DFT results

Task: estimate the DFT-r2SCAN result for Ac$_{2}$Fe$_{2}$Ge$_{2}$N (space group C2/m).
Answer: formation energy -0.69 eV per atom